Simulation summary

Crystal, Space group, Case, Theory, Remark, Result
Ni4HfSi2, P42/mnm, "(210) slab, NM calculation", r2SCAN meta-GGA, -, surface energy per unit area 2.38 J/m²
cubic Laves phase Pt2Pr, -, (311) slab, r2SCAN meta-GGA, -, work function 3.14 eV
W8Ta3N18, Amm2, (302) slab, r2SCAN meta-GGA, -, surface energy per unit area 2.55 J/m²
Ge5O12H4, P-1, -, r²SCAN+rVV10, -, bulk modulus K 175 GPa
Os6Ru45Mo4Ca, P-6m2, -, r2SCAN meta-GGA, -, calculated density 13.11 g/cm3; decomposition energy ΔE_d (compound minus competing phases) 49 meV per atom; cohesive energy of the solid 6.34 eV atom⁻¹; DOS(E_F) 0.79 per eV per atom
WRu7, P-6m2, -, r2SCAN meta-GGA, -, elongation of the Wulff polyhedron 1; equilibrium crystal shape (ECS) flatness 1.03; area fraction of the dominant facet family in the Wulff shape 34 %; weighted surface energy γ̄ (Wulff shape) 3.09 J/m²; formation energy ΔE_f for a 5 nm crystallite 0.295 eV atom⁻¹; Wadell sphericity of the Wulff polyhedron 0.95
RhZnF7, Imma, -, r2SCAN meta-GGA, -, calculated density 3.82 g/cm3; decomposition energy ΔE_d (compound minus competing phases) -5 meV per atom; cohesive energy of the solid 3.33 eV atom⁻¹
Al3ScCo2O8, P21, -, r²SCAN+U, -, formation energy from the elements -2.85 eV atom⁻¹
Au2PdK2, Cmce, (021) slab, r²SCAN+rVV10, -, work function 2.18 eV
Cd10GdNaO8S4, P1, -, r2SCAN meta-GGA, -, formation energy from the elements -1.25 eV atom⁻¹
Ba5SiB2N6, Imm2, (011) slab, r²SCAN+rVV10, may be polar, surface energy per unit area 0.73 J/m²
Cs2C12Te3, P2/m, -, r²SCAN+rVV10, -, formation energy from the elements -0.23 eV atom⁻¹